Formula  Space group  Functional  Refractive index at long wavelengths  Electronic permittivity  Refractive index at 589 nm  Birefringence at long wavelengths  Birefringence at 589 nm  Onset of direct absorption at 1 per μm [eV]
FeSeS  Pmn2_1  r²SCAN shifted to the HSE06 gap  3.61  13.0  4.16  0.376  0.542  2.57